reaction Al(N(CH3)2)2(CH3)* → Al(N(CH3)2)2* + CH3* on Al-terminated D023-ZrAl3(110) by RPBE//rev-vdW-DF2 (remark: no saddle was found on the path) -> energy of the highest point on the proposed path relative to the adsorbed reactant 0.43 eV, energy of the highest point on the proposed path relative to the gas-phase reactant -0.88 eV
amorphous Ga-Zn oxide (Ga:Zn = 1:5), Ga atom (neighbours O at 1.85, 1.86 and 1.88 Å; nearest metal Zn at 2.89 Å; 1.75 Å from the defect) with the most spin in its sphere at an O vacancy with one H 2.4 Å away (charge 0; as H on metal; the missing O was bonded to 1 Ga and 3 Zn; the metals nearest to the vacant site are Ga at 1.7 Å, Zn at 2.1 Å, Zn at 2.1 Å, Zn at 2.5 Å and Ga at 3.2 Å) by DFT (r2SCAN) (remark: a learned potential made the glass; this form is never the stable one in HSE06) -> s-orbital spin population in the atom's PAW sphere 0.112 electrons, p component of the local spin magnetization in the PAW sphere 0.117 electrons, d-orbital spin population in the atom's PAW sphere 0.004 electrons
pristine Pt(111), C atom (in C2H5; bonded to 3 H and C; one of 2 alike) of the adsorbed product of the step ZnEt* → Zn* + Et* (earlier: ZnEt2 dissociates at its bond to Et), coverage = 0.94/nm2 by r2SCAN on r2SCAN+rVV10 geometries (remark: the program warned about the relaxation's electronic state; the product may have lower forms) -> ground-state Bader charge of C -0.01 e, final-state Bader charge of C, including the core-hole charge -1.12 e, core-hole-induced increase in the adsorbate's Bader electron count (overestimates CT) 0.57, peak-to-peak variation of the initial-state carbon 1s shift among like atoms 0.06 eV
(0001) surface of fluorinated α-Al₂O₃, 15.3 F atoms/nm², reaction Al(CH3COO)2* + F* → Al vacancy + AlF(CH3COO)2(g) at a top Al atom (originally bonded to 3 O and 3 F), surface unit cell of 1.37 nm² by r2SCAN+rVV10 (remark: not checked against measurements) -> desorption energy of the volatile etch product 3.00 eV
β-Ga₂O₃, pair made of substitutional F on the O site and substitutional Zn on the Ga site, most stable configuration of each charge state by HSEsol (remark: not checked against measurements) -> minimum principal component of the elastic dipole tensor for q = 0 (positive = expansive) 2.5 eV, intermediate eigenvalue of the elastic dipole tensor in charge state 0 (positive for lattice expansion) 3.6 eV, largest principal value of the elastic dipole tensor in charge state 0 (positive for lattice expansion) 4.2 eV
equilibrium in water between reactants [Au(NH₂OH)(H₂O)]⁺ + NH₂OH and products [Au(NH₂OH)₂]⁺ + H₂O, ligand, in any protonation state: hydroxylamine by ωB97M-V/SMD//B3LYP-D4 with no outer waters (remark: this method missed its lab check; the method's mean absolute error on like measurements is 9.3 log units) -> log K for binding at 25 °C 8.7, standard Gibbs energy of reaction (ΔrG°) at 25 °C -49.8 kJ mol⁻¹
a parallel bilayer of CdCl2 in AbC AbC stacking, sites lettered from the bottom, anions in capitals by HSE06 on r2SCAN+rVV10 geometries (remark: not checked against measurements) -> Γ-point valence band edge referenced to the upper vacuum level -8.887 eV, VBM weight on layer 1 from the bottom 50 %, VBM weight on layer 2 from the bottom 50 %, E_CBM(Γ) − E_vac (top side) -3.670 eV, wavefunction weight on layer 1 from the bottom at the conduction band edge Ec 50 %, wavefunction weight on layer 2 from the bottom at the conduction band edge Ec 50 %
amorphous indium-gallium oxide (1:1 In:Ga), Ga atom (bonded to 4 O; 2.76 Å from the defect) at an O vacancy (charge +2; the missing O was bonded to 3 Ga; nearest metals Ga at 2.2 Å, Ga at 2.2 Å, Ga at 2.8 Å, Ga at 2.9 Å and Ga at 3.5 Å) by LAK on r2SCAN geometries (remark: such values missed their lab check; a learned potential made the glass) -> nuclear quadrupole coupling constant C_Q of ⁷¹Ga 16.9 MHz
SiH₃OCH(CH₃)₂* dissociation to SiH₂OCH(CH₃)₂* + H* on the Ti₅Si₃(0001) surface exposing both Si and Ti by r2SCAN+rVV10//rev-vdW-DF2 (remark: not checked against measurements; run without spin, with rev-vdW-DF2's change with spin added; the program warned about an electronic state) -> reaction energy with each species adsorbed separately -1.05 eV
amorphous In-Zn oxide (In:Zn = 1:3), Zn atom (neighbours O at 1.92, 1.95 and 2.03 Å; H at 1.75 Å; nearest metal Zn at 2.96 Å; 1.75 Å from the defect) at an O vacancy holding one H (charge +1; as H on metal; the missing O was bonded to 4 Zn; nearest metals Zn at 1.9 Å, Zn at 2.0 Å, Zn at 2.1 Å, Zn at 2.7 Å and Zn at 3.4 Å) by DFT (r2SCAN) (remark: not checked against measurements; a learned potential made the glass; without the cell's charged background, about 0.2 eV higher per unit of positive charge; with the core hole its sign may differ) -> initial-state Zn 1s core-level shift (CLS) from the mean Zn binding energy in the defect-free film 0.88 eV, initial-state Zn 1s core-level binding energy shift relative to the same atom in the defect-free structure 0.81 eV
RuO2 in P42/mnm, F migration by the interstitial mechanism, in the fastest direction, along [001], under 1 bar of F2, as if the solution stayed dilute and no compound formed by RPBE + harmonic transition-state theory on rescaled r2SCAN geometries and vibrations (remark: not checked against measurements; run without spin, though r2SCAN would give the crystal moments; one saddle of the network is mostly a move of host atoms, with an assumed prefactor; an unconverged hop may be higher; a lower path may have been missed) -> log10 permeability in atoms/(m·s) at 100 °C -14.9, log10 permeability in atoms/(m·s) at 400 °C -0.3, log10 permeability in atoms/(m·s) at 800 °C 6.5
GeO2 on Ge(001), Ge dangling bond (backed by three O) (charge -1; 3.4 Å into the amorphous GeO2 from the interface; nearest its centre are Ge at 0.0 Å, O at 1.9 Å and O at 1.9 Å) in a stack by PBEsol on HSE06 geometries (remark: atoms' shifts narrowly missed their lab check; one small model of the interface) -> initial-state O 1s XPS shift produced by the defect at a single atomic site 3.4 Å from its center -0.59 eV, initial-state O 1s XPS shift produced by the defect at a single atomic site 3.5 Å from its center -0.57 eV, defect-induced initial-state O 1s binding-energy shift for one atom 3.6 Å from the defect center (lower-valued of 2 site types at that distance) -0.66 eV, initial-state O 1s core-electron binding energy shift (ΔCEBE) induced by the defect on one atom lying 3.6 Å from its centre, the higher in value of 2 classes at that radius -0.38 eV, initial-state O 1s XPS shift produced by the defect at a single atomic site 3.8 Å from its center -0.46 eV, defect-induced initial-state O 1s binding-energy shift for one atom 3.9 Å from the defect center (lower-valued of 2 site types at that distance) -0.57 eV
the reaction Co(iPr-amd)2* → Co(CH3CH(CH3)NC(CH3)NC(CH3)CH3)(iPr-amd)* + H* on Co/Si-terminated CoSi(100) precovered with 14.1 Si per nm², 1.56 nm² cell, iPr-amd: N,N'-diisopropylacetamidinate by rev-vdW-DF2 (remark: this method missed its lab check on clean surfaces' barriers; the surface itself rearranges; DFT didn't follow the whole path) -> forward activation barrier from the adsorbed reactant 1.32 eV, transition-state energy relative to the gas-phase reactant -0.94 eV
diffusion of the pair of substitutional C and a vacancy on Si sites along the (114)[1-10] symmetric tilt grain boundary in C11b WSi2 by DFT (r2SCAN) (remark: not checked against measurements) -> energy barrier to migration along [11̄0] 1.60 eV, energy barrier to migration along [221̄] 3.02 eV, lowest activation energy for migration along the boundary minus that in the bulk -0.13 eV, migration barrier in the easiest direction minus the bulk's, plus the segregation energy -3.31 eV
Si-N bond scission by aqueous HF in Si(NH₂)₃-NH₂ (a model cluster for Si3N4), 2 additional explicit water molecules, 1 M etchant, associative mechanism by ωB97M-V/SMD//B3LYP-D4 (remark: this method missed its lab check) -> Gibbs free energy of association of the separated reactants into the reactant complex at 25 °C -1.8 kJ mol⁻¹, Gibbs energy of activation Δ‡G for TS1 measured from the isolated reactants (formation of the Si-F bond, 25 °C) 3.9 kJ mol⁻¹, relative free energy ΔG of the adduct IM1 at 25 °C (separated reactants taken as zero) -45.9 kJ mol⁻¹, ΔG(separated reactants → adduct Int2) at 25 °C -45.6 kJ mol⁻¹, ΔG‡(TS2) with respect to the separated reactants for Si–N bond scission at 25 °C -31.6 kJ mol⁻¹, Gibbs free energy of the product complex relative to the separated reactants at 25 °C -95.0 kJ mol⁻¹
fluorinated wurtzite ZnO(10-10), with 11.9 F per nm², F atom (in F5Mo; bonded to Mo, and to Zn of the surface; F-Mo 1.98 Å, F-surface Zn 2.13 Å) of reacted MoF6 (split into F5MoO (with O from the slab, on Zn) and F (on Zn)), coverage 0.75 per nm² by r2SCAN+rVV10 (remark: the surface is metastable, as it has a lower form; other products may be lower) -> Δz above the uppermost heavy atom of the adsorbate-free surface -0.6 Å